Compound & Symmetry & Method & Incompressibility [GPa] & measured \\
\hline
1T-IrTe2 & - & r²SCAN+D4 & 62 & bulk modulus 126 GPa \\
Eu3CdO & Pm-3m & r²SCAN & 47 & - \\